r2SCAN meta-GGA run on LaMgZn [Pmma] finished: interband ε2 (0.5 eV) = 68, interband ε2 (0.75 eV) = 52, interband ε2 (1 eV) = 45, interband ε2 (1.25 eV) = 38, interband ε2 (1.5 eV) = 31, interband ε2 (2 eV) = 17
r2SCAN meta-GGA run on AlB2-type NbB2 [P6/mmm] finished: interband ε2 (0.5 eV) = 58, interband ε2 (0.75 eV) = 33, interband ε2 (1 eV) = 23, interband ε2 (1.25 eV) = 19, interband ε2 (1.5 eV) = 18, interband ε2 (2 eV) = 19
r2SCAN meta-GGA run on BaSi2Zn2 [I4/mmm] finished: interband ε2 (3 eV) = 21, interband ε2 (5 eV) = 6.5
r2SCAN meta-GGA run on CoHf2In [C2/m] finished: interband ε2 (3 eV) = 15, interband ε2 (5 eV) = 11
r2SCAN meta-GGA run on Ir2TiY2 [C2/c] finished: interband ε2 (0.5 eV) = 74, interband ε2 (0.75 eV) = 53, interband ε2 (1 eV) = 34, interband ε2 (1.25 eV) = 27, interband ε2 (1.5 eV) = 23, interband ε2 (2 eV) = 18
r2SCAN meta-GGA run on Nb2GaSb3 [P-4m2] finished: interband ε2 (3 eV) = 24, interband ε2 (5 eV) = 18
r2SCAN meta-GGA run on CePd3In2 [Pnma] finished: interband ε2 (3 eV) = 14, interband ε2 (5 eV) = 7.3
r2SCAN meta-GGA run on GaOSc3 [C2/m] finished: interband ε2 (0.5 eV) = 43, interband ε2 (0.75 eV) = 30, interband ε2 (1 eV) = 25, interband ε2 (1.25 eV) = 21, interband ε2 (1.5 eV) = 19, interband ε2 (2 eV) = 16
r2SCAN+rVV10 run on CuNaScTe3 [P2_1/m] finished: interband ε2 (3 eV) = 4.4, interband ε2 (5 eV) = 8.0
r2SCAN meta-GGA run on C2GaSiTi4 [P-6m2] finished: interband ε2 (3 eV) = 13, interband ε2 (5 eV) = 12
r2SCAN meta-GGA run on La2RhPd3Sb4 [P-4m2] finished: interband ε2 (0.5 eV) = 58, interband ε2 (0.75 eV) = 45, interband ε2 (1 eV) = 26, interband ε2 (1.25 eV) = 18, interband ε2 (1.5 eV) = 15, interband ε2 (2 eV) = 16
r2SCAN meta-GGA run on GeRh2Zr [Cmcm] finished: interband ε2 (3 eV) = 16, interband ε2 (5 eV) = 12